| Formula | Symmetry | Method | Result |
|---|---|---|---|
| rhombohedral ScBiS3 | R3c, #161 | PET-OMAD-S (machine-learned potential) | shear modulus (VRH average) 24.92 GPa; aggregate Young's modulus Y (VRH) 66.21 GPa; single-crystal elastic constant C11 98.16 GPa; single-crystal elastic constant C12 54.29 GPa; single-crystal elastic constant C13 48.76 GPa; single-crystal elastic constant C33 82.82 GPa |
| orthorhombic CaPdRuSiGe | C2221, #20 | PET-OMat-S (machine-learned potential) | shear modulus (VRH average) 57.54 GPa; aggregate Young's modulus Y (VRH) 145.9 GPa; highest phonon frequency at q = 0 for the cell used in the calculation 351.8 cm-1; excess enthalpy over a mechanical mixture of I-4m2 CaPdRuGe2 and I-4m2 CaPdRuSi2 -2.798 meV atom⁻¹; Poisson's ratio (Hill) 0.268; speed of sound (longitudinal, polycrystalline) 5.296 km s⁻¹ |
| rhombohedral MgSc2HfO6 | R3, #146 | DFT (PBEsol) | shear modulus (VRH average) 80.42 GPa; aggregate Young's modulus Y (VRH) 208.5 GPa; single-crystal elastic constant C11 304.7 GPa; single-crystal elastic constant C12 145.4 GPa; single-crystal elastic constant C13 102.8 GPa |
| tetragonal Ti4VPd3 | P4/mmm, #123 | PET-MAD-S 1.6 (machine-learned potential) | shear modulus (VRH average) 33.07 GPa; aggregate Young's modulus Y (VRH) 92.10 GPa; single-crystal elastic constant C11 156.2 GPa; single-crystal elastic constant C12 128.3 GPa; single-crystal elastic constant C13 136.5 GPa; single-crystal elastic constant C33 176.1 GPa |
| hexagonal BaRh2Cu3 | P6/mmm, #191 | SevenNet-0 (machine-learned potential) | shear modulus (VRH average) 41.37 GPa; aggregate Young's modulus Y (VRH) 108.6 GPa; single-crystal elastic constant C11 116.8 GPa; single-crystal elastic constant C12 60.07 GPa; single-crystal elastic constant C13 89.72 GPa; single-crystal elastic constant C33 232.2 GPa |
| tetragonal PtCuAg2 | P4mm, #99 | MACE-MPA-0 (machine-learned potential) | shear modulus (VRH average) 41.37 GPa; aggregate Young's modulus Y (VRH) 110.9 GPa; single-crystal elastic constant C11 188.6 GPa; single-crystal elastic constant C12 61.96 GPa; single-crystal elastic constant C13 102.4 GPa; single-crystal elastic constant C33 133.7 GPa |
| cubic Ba2AlBiO6 | Fm-3m, #225 | r2SCAN meta-GGA | shear modulus (VRH average) 93.63 GPa; aggregate Young's modulus Y (VRH) 231.6 GPa; Poisson's ratio (Hill) 0.237; speed of sound (longitudinal, polycrystalline) 6.014 km s⁻¹; vt (polycrystal) 3.532 km s⁻¹ |
| MgPdAu6 | I4/mmm | PET-OMat-S (machine-learned potential) | shear modulus (VRH average) 22.04 GPa; aggregate Young's modulus Y (VRH) 62.40 GPa; single-crystal elastic constant C11 146.9 GPa; single-crystal elastic constant C12 115.9 GPa; single-crystal elastic constant C13 112.5 GPa; single-crystal elastic constant C33 138.0 GPa |
| hexagonal TiZrIn | P63/mmc, #194 | PET-OMat-S (machine-learned potential) | shear modulus (VRH average) 49.30 GPa; aggregate Young's modulus Y (VRH) 126.4 GPa; single-crystal elastic constant C11 165.8 GPa; single-crystal elastic constant C12 80.55 GPa; single-crystal elastic constant C13 52.66 GPa; single-crystal elastic constant C33 167.5 GPa |
| SnPtO4 | I41md | MACE-MPA-0 (machine-learned potential) | shear modulus (VRH average) 69.98 GPa; aggregate Young's modulus Y (VRH) 185.3 GPa; single-crystal elastic constant C11 317.9 GPa; single-crystal elastic constant C12 31.27 GPa; single-crystal elastic constant C13 134.7 GPa; single-crystal elastic constant C33 391.3 GPa |
| cubic KSrIrH6 | F-43m, #216 | DFT (PBEsol) | shear modulus (VRH average) 20.35 GPa; aggregate Young's modulus Y (VRH) 51.64 GPa; single-crystal elastic constant C11 66.24 GPa; single-crystal elastic constant C12 22.73 GPa; single-crystal elastic constant C44 19.47 GPa |
| tetragonal CoPtSi4 | P4/mmm, #123 | SevenNet-0 (machine-learned potential) | shear modulus (VRH average) 5.79 GPa; aggregate Young's modulus Y (VRH) 17.13 GPa; single-crystal elastic constant C11 173.2 GPa; single-crystal elastic constant C12 139.6 GPa; single-crystal elastic constant C13 137.0 GPa; single-crystal elastic constant C33 155.7 GPa |
| orthorhombic Ta5Mo | Cmmm, #65 | MACE-MPA-0 (machine-learned potential) | shear modulus (VRH average) 45.98 GPa; aggregate Young's modulus Y (VRH) 129.0 GPa; highest phonon frequency at q = 0 for the cell used in the calculation 170.7 cm-1; Poisson's ratio (Hill) 0.403; speed of sound (longitudinal, polycrystalline) 4.253 km s⁻¹; vt (polycrystal) 1.716 km s⁻¹ |
| LiTiRuP | F-43m | PET-OMat-S+D3(BJ) (machine-learned potential) | shear modulus (VRH average) 89.21 GPa; aggregate Young's modulus Y (VRH) 229.3 GPa; single-crystal elastic constant C11 244.8 GPa; single-crystal elastic constant C12 144.4 GPa; single-crystal elastic constant C44 131.1 GPa; Poisson's ratio (Hill) 0.285 |
| hexagonal HfTa2Nb3N6 | P-6m2, #187 | PET-OMat-S (machine-learned potential) | shear modulus (VRH average) 168.1 GPa; aggregate Young's modulus Y (VRH) 429.9 GPa; single-crystal elastic constant C11 548.0 GPa; single-crystal elastic constant C12 215.3 GPa; single-crystal elastic constant C13 201.8 GPa; single-crystal elastic constant C33 581.7 GPa |
| tetragonal HfZrIr2As2 | P-4m2, #115 | PBEsol+U | shear modulus (VRH average) 64.57 GPa; aggregate Young's modulus Y (VRH) 172.4 GPa; single-crystal elastic constant C11 265.8 GPa; single-crystal elastic constant C12 118.3 GPa; single-crystal elastic constant C13 139.1 GPa; single-crystal elastic constant C33 245.0 GPa |
| monoclinic CaPbCdO2Cl2 | Cm, #8 | DFT (PBEsol) | shear modulus (VRH average) 16.74 GPa; aggregate Young's modulus Y (VRH) 44.57 GPa; Poisson's ratio (Hill) 0.332; speed of sound (longitudinal, polycrystalline) 3.507 km s⁻¹; vt (polycrystal) 1.760 km s⁻¹; θD^el 215.4 K |
| monoclinic Cs2MgPbSeS3 | Cm, #8 | SevenNet-l3i5 (machine-learned potential) | shear modulus (VRH average) 5.89 GPa; aggregate Young's modulus Y (VRH) 15.69 GPa; highest phonon frequency at q = 0 for the cell used in the calculation 307.9 cm-1; excess enthalpy over a mechanical mixture of I-42m Cs2MgPbSe4 and I-42m Cs2MgPbS4 0.980 meV atom⁻¹; Poisson's ratio (Hill) 0.333; speed of sound (longitudinal, polycrystalline) 2.377 km s⁻¹ |
| Ti4Ru3In | P4/mmm | PET-OMat-S (machine-learned potential) | shear modulus (VRH average) 64.09 GPa; aggregate Young's modulus Y (VRH) 170.3 GPa; single-crystal elastic constant C11 250.8 GPa; single-crystal elastic constant C12 120.1 GPa; single-crystal elastic constant C13 133.2 GPa; single-crystal elastic constant C33 215.6 GPa |
| rhombohedral CaZn2SO6 | R-3, #148 | MACE-MPA-0+D3(BJ) (machine-learned potential) | shear modulus (VRH average) 51.80 GPa; aggregate Young's modulus Y (VRH) 133.8 GPa; Poisson's ratio (Hill) 0.291; speed of sound (longitudinal, polycrystalline) 6.306 km s⁻¹; vt (polycrystal) 3.421 km s⁻¹; θD^el 507.7 K |
| trigonal Y2Pt3CuAl2 | P3m1, #156 | PET-OMat-S (machine-learned potential) | shear modulus (VRH average) 46.75 GPa; aggregate Young's modulus Y (VRH) 123.2 GPa; single-crystal elastic constant C11 193.9 GPa; single-crystal elastic constant C12 107.2 GPa; single-crystal elastic constant C13 66.17 GPa; single-crystal elastic constant C33 159.3 GPa |
| tetragonal In2Al3PAs4 | I-4m2, #119 | PET-MAD-S 1.6 (machine-learned potential) | shear modulus (VRH average) 34.93 GPa; aggregate Young's modulus Y (VRH) 88.97 GPa; single-crystal elastic constant C11 119.2 GPa; single-crystal elastic constant C12 27.98 GPa; single-crystal elastic constant C13 49.48 GPa; single-crystal elastic constant C33 96.86 GPa |
| rhombohedral MgPdO3 | R-3, #148 | DFT (PBEsol) | shear modulus (VRH average) 74.85 GPa; aggregate Young's modulus Y (VRH) 195.8 GPa; single-crystal elastic constant C11 286.6 GPa; single-crystal elastic constant C12 134.0 GPa; single-crystal elastic constant C13 119.8 GPa |
| cubic LiTiPdGa | F-43m, #216 | PET-OMAD-S+D3(BJ) (machine-learned potential) | shear modulus (VRH average) 58.25 GPa; aggregate Young's modulus Y (VRH) 152.8 GPa; single-crystal elastic constant C11 166.6 GPa; single-crystal elastic constant C12 119.6 GPa; single-crystal elastic constant C44 105.2 GPa; Poisson's ratio (Hill) 0.312 |